Calculated properties

Formula; Symmetry; Functional; Remark; B/G ratio; Compressional wave velocity [km/s]; Transverse elastic wave velocity v_t [km/s]; Debye sound velocity v_D [km/s]; Debye temperature [K]; κ_min [W/(m K)]
LaBa3O4; C2/m; r2SCAN; metallic, and in good metals electrons carry most of the heat; 1.94; 4.69; 2.59; 2.89; 317; 0.75